DFT results

Within DFT (PBEsol), ZrNb2 (space group Cmcm) is found to have a density of states within about 0.2 eV of the Fermi level of 1.397 states/eV per atom, a shear modulus (Hill average) of 17.79 GPa, a Young's modulus (Hill average) of 51.15 GPa, a Poisson's ratio (Hill average) of 0.438, a longitudinal speed of sound in a polycrystal of 4.455 km/s and a transverse speed of sound in a polycrystal of 1.482 km/s.

Within DFT (LDA), MoP2 (space group Cmc21) (-2% biaxial strain in the (100) plane) is found to have a volume of 14 Å³ per atom.

Ti6Mn4FeRu (space group I4/mmm) was studied in PBEsol+DMFT, where its calculated band gap equals 0.0 eV.

Within SCAN+rVV10, trimagnesium dinitride (space group P6_3/mmc) (+2% biaxial strain parallel to (0001)) is found to have a volume of 13 Å³ per atom.